First-principles data

- ordered Sn0.25Si0.25Ge0.5 (P3m1, no. 156), (0001) in-plane biaxial strain of +3%: r²SCAN volume 26.2 A^3/atom